Calculated properties

Crystal; Case; Method; Remark; Result
cyclo[CCHCHCHCH]* ⟶ CHCHCHCHC* on TiN(100) with mixed N/Ti termination; -; rev-vdW-DF2; not checked against measurements; reaction energy with each species adsorbed separately 1.48 eV
reaction between an adsorbed hydrogen atom and adsorbed Ta(CH3CH(CH2)CH3)F4 yielding surface-bound TaF4 and CH3CH(CH3)CH3 on the aluminum-terminated Al3Ta(110) surface; -; rev-vdW-DF2; this method puts whole depositions too far uphill; reaction energy with each species adsorbed separately -0.77 eV
amorphous SiO2 with 4.1 OH per 100 Å² of surface; "reaction O-[C3H9Si]* + Hf(MeCp)2Me2 → O-Hf(MeCp)2Me* + [C3H9Si]Me (Hf(MeCp)2Me2 = dimethylbis(methylcyclopentadienyl)hafnium) at a full inhibitor layer of (dimethylamino)trimethylsilane (bound by SiMe3(NMe2) + H* → SiC3H9* + C2H7N; 2.8 per nm²), surface cell area 1.45 nm²"; ωB97M-V//r2SCAN+rVV10; "not checked against measurements; one patch of a glass that a learned potential made; the slab has a lower form"; "energy change of reaction from isolated reactants to adsorbed products -0.46 eV; reaction energy including product desorption, relative to the separated reactants -0.84 eV"
Rh(C2H5)F3(ads) → Rh(C2H5)F2(ads) + F(ads) on RhAl(110) with mixed Al/Rh termination; -; RPBE//rev-vdW-DF2; this method puts whole depositions too far uphill; reaction energy with each species adsorbed separately -0.46 eV
H elimination from adsorbed cyclo[C(CHCH3)CCHCHCH] to adsorbed cyclo[C(CHCH3)CCCHCH] plus adsorbed H on the Si-terminated NiSi2(111) surface; -; rev-vdW-DF2; not checked against measurements; reaction energy with each species adsorbed separately 0.39 eV
H transfer from adsorbed cyclo[CH2CH2CHCHCH] to the Pt(111) surface to form adsorbed cyclopentadiene; -; optB88-vdW//rev-vdW-DF2; not checked against measurements; reaction energy with each species adsorbed separately -0.10 eV
Si(100)-(2×1) with H-Si-Si-H surface dimers (one H per dimer atom); "reaction Si-H* + MoCl5 → Si-Cl* + MoHCl4 at a full inhibitor layer of butylphosphonic acid (bound by BuPO3H2 + H* → PC4H10O3* + H2; 5.1 per nm²), less one molecule per cell,, surface cell area 1.18 nm²"; r2SCAN+rVV10; not checked against measurements; "energy change of reaction from isolated reactants to adsorbed products -0.48 eV; reaction energy including product desorption, relative to the separated reactants 0.52 eV"
the reaction SiCl* + H* → HCl* + Si* on Mo/Si-terminated tetragonal MoSi2(110); -; r2SCAN+rVV10//rev-vdW-DF2; not checked against measurements; reaction energy with each species adsorbed separately 0.81 eV